DFT results

According to r²SCAN, NaErSe₂ (R3̄m, No. 166) has an average LO phonon energy of 27 meV.

At the r2SCAN+rVV10 and r2SCAN level, BaCaZnSe₃ (Cmcm, No. 63) shows an average LO phonon energy of 22 meV.

According to r²SCAN, Al5C3N (P63mc) has an average LO phonon energy of 88 meV.

At the r2SCAN+rVV10 and r2SCAN level, CaBi2Se4 (R-3m) shows an average LO phonon energy of 19 meV.

At the r2SCAN+rVV10 and r2SCAN level, Sb₂S₃ (P2₁/c, No. 14) shows an average LO phonon energy of 30 meV.

According to r²SCAN, SrWN₃ (P1, No. 1) has an average LO phonon energy of 56 meV.

At the r²SCAN level, K2SrTa2O7 (I4/mmm) shows an average LO phonon energy of 69 meV.

At the r²SCAN level, TaCoGe (F4̄3m, No. 216) shows an average LO phonon energy of 43 meV.

According to r²SCAN, hexagonal Na₃P has an average LO phonon energy of 30 meV.

According to r2SCAN+rVV10 and r2SCAN, BaLaAgTeSe₂ (Cmcm, No. 63) has an average LO phonon energy of 18 meV.

At the r²SCAN level, TbCuS₂ (P2₁/c, No. 14) shows an average LO phonon energy of 32 meV.

According to r²SCAN, Sr₂ScAsO₆ (Fm3̄m, No. 225) has an average LO phonon energy of 73 meV.

According to r²SCAN, YCuS₂ (P2/m, No. 10) has an average LO phonon energy of 36 meV.

At the r2SCAN+rVV10 and r2SCAN level, BaSnSeS (P6₃mc, No. 186) shows an average LO phonon energy of 19 meV.

At the r2SCAN+rVV10 and r2SCAN level, Cd₃BeTe₄ (I4̄2m, No. 121) shows an average LO phonon energy of 22 meV.

At the r²SCAN level, Sr₃Mg₂Cu₂As₄ (P3̄m1, No. 164) shows an average LO phonon energy of 25 meV.

At the r²SCAN level, BP (R3̄m, No. 166) shows an average LO phonon energy of 82 meV.

According to r²SCAN, wurtzite-derived Mg₂PN₃ has an average LO phonon energy of 92 meV.

According to r2SCAN+rVV10 and r2SCAN, InSnAsSe (P3m1, No. 156) has an average LO phonon energy of 25 meV.

At the r²SCAN level, La₂Ag₂O₂TeS (P4mm, No. 99) shows an average LO phonon energy of 35 meV.

According to r²SCAN, half-Heusler FeTiTe has an average LO phonon energy of 45 meV.

According to r²SCAN, Ru2HfSi (Fm-3m) has an average LO phonon energy of 37 meV.

At the r²SCAN level, Nd₂Ta₂O₇Cl₂ (C2/m, No. 12) shows an average LO phonon energy of 68 meV.

At the r²SCAN level, PdV2O6 (C2/c) shows an average LO phonon energy of 86 meV.